First-principles data

Formula  Space group  System  Method  Frequency below which heat is carried in 100 nm grains (50%) [cm-1]  Frequency below which heat is carried in 100 nm grains (90%) [cm-1]
Lu6IrO12  R-3  at a temperature of 600 K  r²SCAN  56  352
CoNb2O6  Pbcn  at 600 K  r²SCAN+U  81  261
RbGdO2  R-3m  at a temperature of 600 K  r²SCAN  88  182
SrGaS3  P-1  at a temperature of 300 K  r²SCAN  46  130
Ba3LaS4  P2/c  at a temperature of 600 K  r²SCAN+rVV10  54  77
MgMnB2O5  P-1  at a temperature of 600 K  r²SCAN+U  92  348
RhSF  P3m1  at a temperature of 600 K  r²SCAN+rVV10  106  173
CuAlSnS4  Imma  at 600 K  r²SCAN  56  194
Sr5N2Se2  C2/m  at a temperature of 300 K  r²SCAN+rVV10  57  173
La2SnS5  Pbam  at a temperature of 300 K  r²SCAN  72  167
ZnNi9O10  P-1  at a temperature of 300 K  r²SCAN+U  123  284
NaDyNiWO6  P21  at a temperature of 600 K  r²SCAN+U  57  206
Sb2Te2S  R-3m  at a temperature of 300 K  r²SCAN+rVV10  44  129
MgCdSe2  Pc  at a temperature of 300 K  r²SCAN+rVV10  43  100
AmAsO4  I41/a  at 600 K  r²SCAN  61  279
CuIn3Sb2Te2  P-4m2  at a temperature of 600 K  r²SCAN+rVV10  39  83
eitelite Na2Mg(CO3)2  -  at a temperature of 300 K  r²SCAN  94  245
BaSb2F12  P-1  at a temperature of 300 K  r²SCAN+rVV10  47  275
ZrSeS  P3m1  at a temperature of 600 K  r²SCAN+rVV10  66  133
LaMoN3  R3c  at 600 K  r²SCAN  79  399
LaGaIrO6  P-31c  at a temperature of 300 K  r²SCAN  63  192
monoclinic double perovskite Sr2CaMoO6  -  at a temperature of 300 K  r²SCAN  67  263
DyBi2O4Cl  P4/mmm  at 600 K  r²SCAN  69  342
BaIn2Te2S2  Cccm  at a temperature of 600 K  r²SCAN+rVV10  35  110
FeF4  P21/c  at a temperature of 300 K  r²SCAN+U+rVV10  73  383
BaGa2Se4  Cccm  at a temperature of 300 K  r²SCAN+rVV10  47  143
haydeeite (Cu3Mg(OH)6Cl2)  -  at a temperature of 300 K  r²SCAN+rVV10  75  191
CaSn2O3  Pnma  at a temperature of 300 K  r²SCAN+rVV10  47  238
NiV2O6  P-1  at 300 K  r²SCAN+U  88  240
pyrite-type GeN2  -  at a temperature of 600 K  r²SCAN  181  383
ilmenite-type KSbO3  -  at a temperature of 600 K  r²SCAN  72  284
RuAsTe  P21/c  at a temperature of 600 K  r²SCAN  94  175